Formula  System  Functional  Remark  Result
zinc-blende Ge0.5Si0.5  Cd-on-Si substitution (CdSi), ordered model, charge -2, no free-carrier scattering, 1e20 defects/cm³  r2SCAN + T-matrix and Boltzmann transport  this method missed its lab check on dopants that give free carriers; the real, disordered material conducts heat much less well  mean phonon-defect scattering rate from the force-constant change alone (0.5 THz) 0.017 ns⁻¹; mean phonon-defect scattering rate from the force-constant change alone (1 THz) 0.29 ns⁻¹; mean phonon-defect scattering rate from the force-constant change alone (1.5 THz) 1.9 ns⁻¹; mean phonon-defect scattering rate from the force-constant change alone (2 THz) 17 ns⁻¹; mean phonon-defect scattering rate from the force-constant change alone (3 THz) 110 ns⁻¹; mean phonon-defect scattering rate from the force-constant change alone (4 THz) 64 ns⁻¹
Pb-substituted perovskite CaTiO3 (6 Pb on Ca sites per 8 formula units)  one quasi-random cell, stress-free  LDA  not checked against measurements; functionals give different forms of the perovskite cell  energy relative to 0.25 perovskite CaTiO3 + 0.75 perovskite PbTiO3 76.9 meV per formula unit
CH3F/monoclinic HfO2(-111) adsorption system, bare surface  coverage 0.76 per nm², intact  r2SCAN+rVV10  -  shortest bond from adsorbate F to surface Hf 2.31 Å; largest change in C-F bond length on adsorption 0.049 Å; largest change in C-H bond length on adsorption -0.004 Å
wz-CdS (P6_3mc) with 1.39% Cl substitution on the S sublattice, 2.8×10²⁰ cm⁻³  periodic array of neutral dopants, at the undoped r2SCAN+rVV10 lattice, no spin-orbit coupling  r²SCAN  not checked against measurements  shift of the valence band edge on doping (aligned at the host's cores) -0.021 eV; spectral weight kept by the valence band edge 98 %; share of the valence band edge on Cl 0.1 %; shift of the conduction band edge on doping (aligned at the host's cores) -0.036 eV; spectral weight kept by the conduction band edge 99 %; share of the conduction band edge on Cl 0.5 %
V_O–S complex near the a-Al2O3/a-InGa3Zn2O8 interface  0.3 Å into the amorphous InGa3Zn2O8 from interface 1  HSE  one site in one model; the passivant doesn't stay bonded at the defect; its depth differs with its charge  net spin moment (charge state +5) 1 μB; length of the S atom's shortest bond, to O (charge state +5) 1.502 Å; intrinsic atomic orbital (IAO) charge of the S atom (charge state +5) 1.25 e; largest Hirshfeld spin of one atom, on S (charge state +5) 0.50 μB
a-In-Ga-O (cation ratio In:Ga = 3:1)  O atom (bonded to 2 In and 1 Ga; 2.73 Å from the defect) at two interstitial H from a split H2 (charge 0; as one H on metal and a hydroxyl; the metals nearest to either H are In at 1.9 Å, In at 2.4 Å, Ga at 2.4 Å, In at 2.5 Å and In at 2.9 Å)  r²SCAN  such values missed their lab check; a learned potential made the glass  quadrupole coupling C_Q of ¹⁷O 4.71 MHz; field-gradient asymmetry η 0.61
Ga vacancy with added 3 H near the interface of SiO2 on the polar faces of GaN  3.3 Å into the GaN from interface 1, the Ga face, (0001), of GaN against SiO2  HISS  one site in one model; the same calculation in HSE06 missed its lab check  transition level above valence band of GaN (+1/0) 0.75 eV
2H-WS2  N–Ta complex (NS–TaW), 2H polytype, at the measured lattice, charge -1, Cs symmetry, local vibrational mode: the highest of 4  r²SCAN  -  isotope shift of the harmonic wavenumber (¹⁵N in place of ¹⁴N at the defect's N) -19.2 cm-1